Computed values

formula; system; theory; remark; thermochemical threshold energy at 0 K [eV]
the gas-phase ion-pair formation e⁻ + MoH4 → MoH3⁺ (rearranged) + H⁻ + e⁻; -; r2SCAN-D4//ωB97X-D3(BJ); not checked against measurements; 9.54
gas-phase dissociative electron attachment e⁻ + GeH2(NMe2) → GeH2 + NMe2⁻; -; B2GP-PLYP-D3(BJ)//ωB97X-D3(BJ); not checked against measurements; 1.73
the gas-phase dissociative ionization e⁻ + BH2(NHMe) → BH2 + NHMe⁺ (rearranged) + 2 e⁻; -; B2GP-PLYP-D3(BJ)//ωB97X-D3(BJ); not checked against measurements; 11.75
gas-phase dissociative ionization e⁻ + Te(NMe2)2 → Te(NMe2) + NMe2⁺ + 2 e⁻; -; B2GP-PLYP-D3(BJ)//ωB97X-D3(BJ); "not checked against measurements; a ground state's spin is unsure; the ion is taken intact, though it has a lower isomer"; 10.55
process RuH(CO)₂(g) + e⁻ → Ru(CO)₂(g) + H⁺(g) + 2e⁻; -; ωB97M-V//ωB97X-D3(BJ); not checked against measurements; 16.26
the gas-phase dissociative ionization e⁻ + Sn(nBu)Cl2 → Sn(nBu)Cl⁺ + Cl + 2 e⁻; -; ωB97M-V//ωB97X-D3(BJ); not checked against measurements; 10.50
gas-phase dissociative ionization e⁻ + NMe2Pr → (CH3)2NCHCH2CH3 + H⁺ + 2 e⁻; parent molecule: N,N-dimethylpropylamine; PBE0-D3(BJ)//ωB97X-D3(BJ); -; 17.34
dipolar dissociation (DD) channel e + MoO₂H₂ → H⁻ + [MoO₂H]⁺ + e (gas phase, rearranged cation); -; PBE0-D3(BJ)//ωB97X-D3(BJ); not checked against measurements; 10.23
the gas-phase ion-pair formation e⁻ + BiPh2 → BiPh⁺ + Ph⁻ + e⁻; -; PBE0-D3(BJ)//ωB97X-D3(BJ); not checked against measurements; 8.52
dissociative attachment process e + ZrF₃(NH₂) → F⁻ + ZrF₂(NH₂) in the gas phase; -; B2GP-PLYP-D3(BJ)//ωB97X-D3(BJ); not checked against measurements; 3.31
gas-phase EI fragmentation WOS₂ + e⁻ → [WS₂]⁺ + O + 2e⁻; -; ωB97M-V//ωB97X-D3(BJ); not checked against measurements; 14.47
the gas-phase dissociative electron attachment e⁻ + GeMeBr → GeBr⁻ + CH3; -; PBE0-D3(BJ)//ωB97X-D3(BJ); not checked against measurements; 1.22
gas-phase dissociative ionization e⁻ + CoCl(tmeda) → CoCl + tmeda⁺ + 2 e⁻; tmeda: tetramethylethylenediamine; ωB97M-V//ωB97X-D3(BJ); "not checked against measurements; the double hybrid and the other functionals disagree"; 9.32
process e⁻ + Ca(OH)₂ → Ca(OH)⁻ + OH (DEA, gas phase); -; CCSD(T)//ωB97X-D3(BJ); not checked against measurements; 3.86
gas-phase electron-impact dissociative ionization AlCl(NH₃) + e⁻ → NH₃⁺ + AlCl + 2e⁻; -; r2SCAN-D4//ωB97X-D3(BJ); not checked against measurements; 10.44
dissociative attachment process e + OsOCl₂ → Cl⁻ + OsOCl in the gas phase; -; B2GP-PLYP-D3(BJ)//ωB97X-D3(BJ); "not checked against measurements; includes a large, rough spin-orbit shift"; 0.29
electron-induced dipolar dissociation of gaseous RhCl(OH) into Cl⁻ and Rh(OH)⁺; -; B2GP-PLYP-D3(BJ)//ωB97X-D3(BJ); "not checked against measurements; a ground state's spin is unsure"; 8.34
dissociative attachment process e + MoH₂Cl → Cl⁻ + MoH₂ in the gas phase; -; B2GP-PLYP-D3(BJ)//ωB97X-D3(BJ); not checked against measurements; 0.47
the gas-phase dissociative ionization e⁻ + GeH2(CF3) → GeH(CF3) + H⁺ + 2 e⁻; -; ωB97M-V//ωB97X-D3(BJ); not checked against measurements; 15.69
gas-phase dissociative ionization e⁻ + MeNH2 → NHMe + H⁺ + 2 e⁻; parent molecule: methylamine; PBE0-D3(BJ)//ωB97X-D3(BJ); -; 17.68
dissociative attachment process e + TaOF → O⁻ + TaF in the gas phase; -; ωB97M-V//ωB97X-D3(BJ); "not checked against measurements; spin-contaminated"; 6.20
the gas-phase dissociative electron attachment e⁻ + Sn(OH)(dmap) → Sn(dmap) + OH⁻; dmap: 1-dimethylamino-2-propoxo; PBE0-D3(BJ)//ωB97X-D3(BJ); not checked against measurements; 2.40
gas-phase dissociative ionization e⁻ + SiMeF → SiMe⁺ + F + 2 e⁻; -; CCSD(T)//ωB97X-D3(BJ); not checked against measurements; 13.33
ScCl₂(OH₂)⁻ + Cl dissociation channel of electron attachment to an isolated ScCl₃(OH₂) molecule; -; r2SCAN-D4//ωB97X-D3(BJ); not checked against measurements; 4.31